{"formula": "Al(CH3CH(CH2)CH3)3 adsorbed on Al-terminated θ-CuAl2(001) precovered with 2.7 (Cp) per nm²", "case": "surface cell area 1.83 nm²", "xc": "optB88-vdW//rev-vdW-DF2", "remark": "the same calculation in rev-vdW-DF2 missed its lab check on clean surfaces", "adsorption energy, with more negative values meaning stronger binding [eV]": -1.52}
{"formula": "Mo(N(CH₃)₂)4 adsorbed on the (110) face of molybdenum precovered with 14.3 aluminum atoms per square nanometre", "case": "surface cell area 1.75 nm²", "xc": "r2SCAN+rVV10//rev-vdW-DF2", "remark": "the same calculation in rev-vdW-DF2 missed its lab check on clean surfaces", "adsorption energy, with more negative values meaning stronger binding [eV]": -1.09}
{"formula": "CH₃ on the Co/Si-terminated (100) surface of CoSi at an initial Cl coverage of 8.5 atoms nm⁻²", "case": "surface cell area 1.17 nm²", "xc": "r2SCAN+rVV10//rev-vdW-DF2", "remark": "the same calculation in rev-vdW-DF2 missed its lab check on clean surfaces; the surface itself rearranges; the slab's lower magnetic state isn't used", "adsorption energy, with more negative values meaning stronger binding [eV]": -1.08, "adsorption energy difference from the bare surface (positive if weaker) [eV]": 1.19}
{"formula": "SiH₂I₂ on the 2×1 Ge(100) surface, each dimer half OH- and half H-terminated, with the OH ends all on one side of the row", "case": "intact molecule, surface coverage 0.78 nm^-2", "xc": "HSE06-D3//r2SCAN+rVV10", "remark": "not checked against measurements; at best metastable, as a reacted form is lower in r2SCAN+rVV10", "E_ad (negative values indicate attraction to the surface) [eV]": -0.85}
{"formula": "ZrCl₄ on fluorinated α-Al₂O₃(11̄02) with 8.2 nm⁻² terminal F and 8.2 nm⁻² bridging F", "case": "intact molecule, surface coverage 0.82 nm^-2", "xc": "r2SCAN+rVV10 in VASP", "remark": "not checked against measurements; partly dissociated, with a bond stretched by over 18%; the surface is metastable, as it has a lower form; a bond of the surface opens", "E_ad (negative values indicate attraction to the surface) [eV]": -1.96}
{"formula": "SiH2(NHtBu)2 adsorbed on bare In0.5Ga0.5As(110)", "case": "intact molecule, surface coverage 0.51 nm^-2", "xc": "ωB97M-V//r2SCAN+rVV10", "remark": "the same calculation in r2SCAN+rVV10 missed its lab check; the alloy is an ordered stand-in", "E_ad (negative values indicate attraction to the surface) [eV]": -1.32}
{"formula": "Hf(NMe2)4 adsorbed on fluorinated monoclinic ZrO2(001), with 7.5 bridging F per nm²", "case": "coverage 0.93 per nm², intact", "xc": "r2SCAN+rVV10", "remark": "not checked against measurements", "E_ad (negative values indicate attraction to the surface) [eV]": -3.32}
{"formula": "pyridine adsorbed on amorphous Si3N4 with 4.3 F and 4.3 NH per nm²", "case": "intact molecule, surface coverage 0.86 nm^-2", "xc": "r2SCAN+rVV10", "remark": "not checked against measurements; one small patch, and a learned potential made the glass; the surface is metastable, as it has a lower form", "E_ad (negative values indicate attraction to the surface) [eV]": -0.97}
{"formula": "atomic Cl adsorbed on Si-terminated C54-TiSi2(111) precovered with 3.9 (Cp) per nm²", "case": "surface cell area 1.82 nm²", "xc": "r2SCAN+rVV10//rev-vdW-DF2", "remark": "the same calculation in rev-vdW-DF2 missed its lab check on clean surfaces; the surface itself rearranges; the layer has a lower arrangement that the search missed", "adsorption energy, with more negative values meaning stronger binding [eV]": -3.33}
{"formula": "NO* on Si/Ti-terminated Ti₅Si₃(0001)", "xc": "rev-vdW-DF2", "remark": "this method missed its lab check; the program warned about an electronic state", "adsorption energy, with more negative values meaning stronger binding [eV]": -4.75, "energy of formation from NH₃(g), H₂O(g) and H₂(g) [eV]": -0.54}
{"formula": "CH₃CHCHC(CH₃)O* on Al/Cu-terminated η2-CuAl(001), Miller indices in the b < c < a setting", "xc": "RPBE//rev-vdW-DF2", "remark": "the same calculation in rev-vdW-DF2 missed its lab check", "adsorption energy, with more negative values meaning stronger binding [eV]": -1.59, "energy of formation from CH₄(g), H₂O(g) and H₂(g) [eV]": 4.37}
{"formula": "MoCl₅-adsorbed hydroxylated wurtzite ZnO(0001) slab with 5.6 bridging OH/nm²", "case": "intact molecule, surface coverage 0.92 nm^-2", "xc": "RPBE-D3//r2SCAN+rVV10", "remark": "not checked against measurements; partly dissociated, with a bond stretched by over 18%; the slab has an unscreened polarization field; at best metastable, as a reacted form is lower in r2SCAN+rVV10; a bond of the surface opens", "E_ad (negative values indicate attraction to the surface) [eV]": -4.66}